First-principles data

With HSE06 ΔSCF on r2SCAN+rVV10 geometries, we obtain for a surface Zr atom (bonded to 6 O, and to O of the adsorbate; 0.9 Å below the adsorbate-free surface's top heavy atom; one of 2 alike) beside intact adsorbed CoCp(CO)2 on clean monoclinic ZrO2(-111) slab (θ = 0.75 nm⁻²) (remark: its lab check passed, but had no case like this; its calibration, in a metal, may not carry over; less sure, as electrons probably drifted into a level that the hole pulls down; less sure for a transition metal in a compound) a Zr 3d5/2 binding energy (referenced to the vacuum level of the adsorbate-free surface, calibrated to one measured line) of 186.79 eV.

Calculations on a Zr atom (in C9H17N2Zr; bonded to 2 N and 5 C, and to 2 O of the surface) of the adsorbed product of the step O-H* + ZrCp(NMe2)3 → O-Zr(C5H5)(NMe2)2* + HNMe2 on am-HfO2 with a surface OH concentration of 6.7 per nm² (θ = 0.84 nm⁻²) with PBEsol ΔSCF on r2SCAN+rVV10 geometries (remark: its lab check passed, but had no case like this; one small patch, and a learned potential made the glass; its calibration, in a metal, may not carry over; the product may have lower forms; less sure for a transition metal in a compound) yield a Zr 3d5/2 binding energy (referenced to the vacuum level of the adsorbate-free surface, calibrated to one measured line) of 185.13 eV.